First-principles data

BaO6RuSb [P312, no. 149] was studied in DFT-r2SCAN, where its energy separation to the next valence band of the same spin equals 0.07 eV.
GdRb2S4Tm [P-3m1, no. 164] was studied in r²SCAN+rVV10, where its energy separation to the next valence band of the same spin equals 0.00 eV.
CaCoCmO4 [I4mm] was studied in r²SCAN+U, where its energy separation to the next valence band of the same spin equals 0.00 eV.
Within r²SCAN+U, CaLaMnO6Ti [Pc, no. 7] is found to have an energy separation to the next valence band of the same spin of 0.00 eV.
CaMnO6Te [P312, no. 149] was studied in r²SCAN+U, where its energy separation to the next valence band of the same spin equals 0.01 eV.
Rb3NaCo2Cl8 [P-3m1] was studied in r²SCAN+U+rVV10, where its energy separation to the next valence band of the same spin equals 0.00 eV.
Within r²SCAN+U, Ac2CrO6Zn [P4/mmm, no. 123] is found to have an energy separation to the next valence band of the same spin of 0.55 eV.
Cl6GaK2Ti [P-1, no. 2] was studied in r²SCAN+U+rVV10, where its energy separation to the next valence band of the same spin equals 0.27 eV.
Na2PuGeTe4 [P2/m] was studied in r²SCAN+rVV10, where its energy separation to the next valence band of the same spin equals 0.13 eV.
Within r²SCAN+U, BaMo2O16P4 [P2_1/c, no. 14] is found to have an energy separation to the next valence band of the same spin of 0.00 eV.
Within r²SCAN+rVV10, C11H9CuN2O6P [P-1, no. 2] is found to have an energy separation to the next valence band of the same spin of 0.00 eV and a separation of the valence-band edges of the two spin channels of 0.34 eV.
Nb3O10U [Fddd, no. 70] was studied in r²SCAN+U, where its energy separation to the next valence band of the same spin equals 0.00 eV and its separation of the valence-band edges of the two spin channels equals 1.45 eV.